Calculated properties

* Ca3Ti/a-Al2O3 interface: r2SCAN (remark: a learned potential made the glass; this method failed a lab check: effective work function on HfO₂) effective work function 3.188 eV
* largely disordered NiZr/a-Al2O3 interface, with 2 interfacial O atoms per nm²: r2SCAN with HSE06 band edges (remark: a learned potential made the glass; doubtful) hole barrier 5.087 eV